Calculated properties

[PBE+D3(BJ)] RuTa₄S₈ in P3̄m1, -1.5% isotropic strain within the (0001) plane: strain perpendicular to the (0001) plane = 0.671 %
[GGA-PBE] δ-WN in P-6m2, +2% biaxial strain in the (0001) plane: strain perpendicular to the (0001) plane = -1.537 %
[GGA-PBEsol] GaAlN2 in R-3m, -1% biaxial strain in the (0001) plane: strain perpendicular to the (0001) plane = 0.266 %
[rVV10] PbGeSe₃ in P3m1, +3% isotropic strain within the (0001) plane: strain perpendicular to the (0001) plane = -3.236 %
[GGA-PBEsol] Al₅Ga₅C₆As₂ in P3m1, -0.5% isotropic strain within the (0001) plane: strain perpendicular to the (0001) plane = 0.225 %
[GGA-PBE] In₃PAs₂ in P3m1, +1.5% isotropic strain within the (0001) plane: strain perpendicular to the (0001) plane = -0.905 %
[GGA-PBE] molybdenum mononitride in P6₃/mmc, +1% isotropic strain within the (0001) plane: strain perpendicular to the (0001) plane = -0.503 %
[GGA-PBE] AlGaO₃ in R3, +1.5% isotropic strain within the (0001) plane: strain perpendicular to the (0001) plane = -0.705 %
[GGA-PBE] Mn2Ir4HgGe in R-3m, +1.5% biaxial strain in the (0001) plane: strain perpendicular to the (0001) plane = -1.196 %
[r²SCAN] 19H-SiC in P3m1, +1.5% biaxial strain in the (0001) plane: strain perpendicular to the (0001) plane = -0.246 %
[GGA-PBE] Pt₂Ti₂GeSi in R3m, +0.8% isotropic strain within the (0001) plane: strain perpendicular to the (0001) plane = -0.592 %
[GGA-PBEsol] Zn₄CdSe₅ in R3m, -0.5% isotropic strain within the (0001) plane: strain perpendicular to the (0001) plane = 0.357 %
[GGA-PBEsol] 4H-Mn₂SrBaO₆, +3% isotropic strain within the (0001) plane (remark: not the ground state): strain perpendicular to the (0001) plane = -1.447 %
[GGA-PBEsol] GaAg₂Ba in R3̄m, +0.5% isotropic strain within the (0001) plane: strain perpendicular to the (0001) plane = -0.339 %
[r²SCAN] Ti3Ta5C4 in P3m1, -2% biaxial strain in the (0001) plane: strain perpendicular to the (0001) plane = 1.093 %
[GGA-PBEsol] Ti₆BSi₂ in P6̄2m, +0.8% isotropic strain within the (0001) plane: strain perpendicular to the (0001) plane = -0.672 %